{"compound": "gaseous TiCl3(OtBu)", "system": "name: (tert-butoxo)trichlorotitanium", "method": "ωB97X-D3(BJ)", "Hirshfeld charge on the Ti atom [e]": 0.47, "Hirshfeld charge on each Cl atom [e]": -0.16, "Hirshfeld charge on the tert-butoxo ligand [e]": 0.02}
{"compound": "non-crystalline InGaZnO4 formed by cooling at 3 kelvin per picosecond", "system": "O atom (bonded to 1 In, 2 Ga and 1 Zn at 1.84 to 2.22 Å), sample 4, generated by quenching, no defect introduced", "method": "DFT (r2SCAN)", "remark": "such values missed their lab check; a learned potential made the glass", "quadrupole coupling C_Q of ¹⁷O [MHz]": 1.93, "field-gradient asymmetry η": 0.52}
{"compound": "reaction Ru(cymene)(chd)* + O* → Ru(chd)* + cyclo[C(CH(CH3)2)CHCHC(CH3)(O)CHCH]* on Ru(10-15)", "system": "chd: 1,3-cyclohexadiene, cymene: p-cymene", "method": "optB88-vdW//rev-vdW-DF2", "remark": "this method puts whole depositions too far uphill", "reaction energy (each species adsorbed separately) [eV]": 0.81}
{"compound": "decomposition step of surface-bound cyclic C(CH2CH3)CHCH(O)CHCHCH to cyclic C(CHCH3)CHCH(O)CHCHCH plus adsorbed H on Mo(111)", "method": "RPBE//rev-vdW-DF2", "activation barrier from the adsorbed reactant [eV]": 0.24}
{"compound": "α-cristobalite SiO2(101) with 4.9 single silanols per nm²", "system": "reaction O-Ta(NMe2)4* + H → O-Ta(NMe2)3* + HNMe2 (ligand's removal by a hydrogen atom; following O-H* + Ta(NMe2)5 → O-Ta(NMe2)4* + HNMe2; the grafted Ta is bonded to one O of the surface), 1.63 nm² cell", "method": "HSE06-D3(BJ)//r²SCAN+rVV10", "remark": "not checked against measurements; an electron probably moves on adsorption; the surface has already gained unpaired spins", "activation barrier (from the adsorbed state) [eV]": 0.28}
{"compound": "decomposition of adsorbed CH2CHCH to adsorbed CHCHCH and adsorbed H on the silicon-terminated (10-11) face of hexagonal MoSi2", "method": "rev-vdW-DF2", "remark": "this method missed its lab check", "activation barrier from the adsorbed reactant [eV]": 0.53}
{"compound": "substitutional defect Br_Te in an unsupported GaTe sheet one monolayer thick", "method": "r²SCAN+rVV10", "remark": "a lower bound, as the guest's own compounds aren't counted; not checked against measurements", "formation energy when neutral (Ga-rich, with Br from solid Br) [eV]": 0.06, "formation energy when neutral (Te-rich, with Br from solid Br) [eV]": 0.77}
{"compound": "amorphous Al2O3 with a surface OH density of 7.2 nm⁻²", "system": "surface Al atom (bonded to 5 O, and to N of the adsorbate; 1.9 Å below the adsorbate-free surface's top heavy atom) beside intact adsorbed 1,2,4-triazole, adsorbate coverage of 0.90 per nm²", "method": "HSE06 ΔSCF on r²SCAN+rVV10 geometries", "remark": "one small patch, and a learned potential made the glass; the surface is metastable, as it has a lower form", "core-level Al 2p3/2 binding-energy shift (relative to the substrate's own line) [eV]": 0.51}
{"compound": "Gd-doped antipolar orthorhombic Pbca ZrO2 with 6.25% Gd on the cation sites and 1.56% charge-compensating O vacancies on the O sites", "system": "coherent with the (111) plane of the polar phase at +2% biaxial strain, in its own most stable orientation, one SQS supercell (Zr30Gd2O63)", "method": "DFT (LDA)", "remark": "not checked against measurements", "shortest edge of the pseudocubic cell [Å]": 5.059, "middle edge of the pseudocubic cell [Å]": 5.101, "longest edge of the pseudocubic cell [Å]": 5.252}
{"compound": "Cu substituting for Si at the Σ7 (321)[-111] symmetric tilt grain boundary in diamond-cubic Si", "system": "substituting on the most open Si site, charge 0, one solute atom per 1.66 nm²", "method": "DFT (r2SCAN)", "remark": "not checked against measurements", "segregation energy from a substitutional site in bulk Si (negative if bound) [eV]": -0.69}
{"compound": "the reaction Ni(CH2CHCH2)(Cp)* → Ni(CH2CHCH2)* + (Cp)* on Ni-terminated δ-Ni2Si(100) (axes b < a < c)", "method": "optB88-vdW//rev-vdW-DF2", "remark": "the same calculation in rev-vdW-DF2 missed its lab check; the saddle has no imaginary mode on a rigid slab", "activation barrier from the adsorbed reactant [eV]": 0.28, "energy of the transition state relative to the gas-phase reactant [eV]": -2.82}
{"compound": "(010) 180° DW in polar Pca21-phase HfO2", "system": "-1% biaxial strain ⊥ polar axis, tetragonal motif kept, polar layers shifted half a cell", "method": "DFT (r2SCAN)", "remark": "not checked against measurements", "wall energy [mJ/m²]": 409.1, "barrier for the whole wall to move one step (with oxygen staying in its cation tetrahedron) [mJ/m²]": 97.5, "change in polarization across the wall (with oxygen staying in its cation tetrahedron) [μC/cm²]": 110.9}